Calculated properties

Compound	Symmetry	Functional	Result
hexagonal ReNa2O3	P63/mcm	r2SCAN shifted to the HSE06 gap	refractive index in the long-wavelength limit 2.14; high-frequency relative permittivity 4.58; index of refraction at 589 nm 2.28; birefringence in the long-wavelength limit 0.444; birefringence at 589 nm 0.656; photon energy hν at the 1 per micron onset of direct absorption 3.35 eV
La2NiO4	Cmce	r2SCAN+U shifted to the HSE06 gap	refractive index in the long-wavelength limit 2.13; high-frequency relative permittivity 4.56; index of refraction at 589 nm 2.19; birefringence in the long-wavelength limit 0.083; birefringence at 589 nm 0.087; constringence 31
Hf3TeBr7	Cm	r2SCAN+rVV10 shifted to the HSE06 gap	refractive index in the long-wavelength limit 2.41; high-frequency relative permittivity 5.79; index of refraction at 589 nm 2.64; birefringence in the long-wavelength limit 0.174; birefringence at 589 nm 0.695; photon energy hν at the 1 per micron onset of direct absorption 1.11 eV
monoclinic TlLiP2O7	P21	r2SCAN shifted to the HSE06 gap	refractive index in the long-wavelength limit 1.69; high-frequency relative permittivity 2.84; index of refraction at 589 nm 1.71; birefringence in the long-wavelength limit 0.044; birefringence at 589 nm 0.048; constringence 38
monoclinic SnNiK2O4	C2	r2SCAN+U shifted to the HSE06 gap	refractive index in the long-wavelength limit 1.81; high-frequency relative permittivity 3.27; index of refraction at 589 nm 1.86; birefringence in the long-wavelength limit 0.076; birefringence at 589 nm 0.084; constringence 18
orthorhombic PdSrO2	Cmcm	r2SCAN shifted to the HSE06 gap	refractive index in the long-wavelength limit 2.16; high-frequency relative permittivity 4.66; index of refraction at 589 nm 2.26; birefringence in the long-wavelength limit 0.301; birefringence at 589 nm 0.378; photon energy hν at the 1 per micron onset of direct absorption 2.82 eV
Ba4PuS6	R-3c	r2SCAN+rVV10 shifted to the HSE06 gap	refractive index in the long-wavelength limit 2.25; high-frequency relative permittivity 5.05; index of refraction at 589 nm 2.39; birefringence in the long-wavelength limit 0.065; birefringence at 589 nm 0.094; photon energy hν at the 1 per micron onset of direct absorption 2.57 eV
monoclinic V2TiSrO8	C2/c	r2SCAN shifted to the HSE06 gap	refractive index in the long-wavelength limit 2.06; high-frequency relative permittivity 4.26; index of refraction at 589 nm 2.14; birefringence in the long-wavelength limit 0.036; birefringence at 589 nm 0.037; constringence 19
rhombohedral Bi2Ca3Te6	R-3m	r2SCAN+rVV10 shifted to the HSE06 gap	refractive index in the long-wavelength limit 3.39; high-frequency relative permittivity 11.5; index of refraction at 589 nm 4.52; birefringence in the long-wavelength limit 0.168; birefringence at 589 nm 0.708; photon energy hν at the 1 per micron onset of direct absorption 1.60 eV
KUCl5	C2/c	r2SCAN+U shifted to the HSE06 gap	refractive index in the long-wavelength limit 1.65; high-frequency relative permittivity 2.72; index of refraction at 589 nm 1.68; birefringence in the long-wavelength limit 0.060; birefringence at 589 nm 0.066; constringence 32
monoclinic Y2S3O12	C2/c	r2SCAN shifted to the HSE06 gap	refractive index in the long-wavelength limit 1.65; high-frequency relative permittivity 2.71; index of refraction at 589 nm 1.66; birefringence in the long-wavelength limit 0.028; birefringence at 589 nm 0.030; constringence 71
trigonal PaCd2Cs3O6	P-3m1	r2SCAN shifted to the HSE06 gap	refractive index in the long-wavelength limit 1.85; high-frequency relative permittivity 3.40; index of refraction at 589 nm 1.90; birefringence in the long-wavelength limit 0.037; birefringence at 589 nm 0.052; constringence 18